When a wurtzite-phase Al0.67Sc0.33N(0001) layer between two platinum (111) contacts held at the same potential (8 cation planes thick, ordered alloy with zigzag chains of the rarer cation, fcc Pt strained to fit the film, abrupt single-domain model, with 1/3 H added for each outermost cation at its top interface, polarized toward the top interface) is calculated with LDA on r²SCAN+rVV10 geometries (remark: not checked against measurements; includes any change in the interface's reconstruction), the energy change from the stoichiometric interface (relative to H2 at 0 K, uncorrected) is -0.47 eV per H added.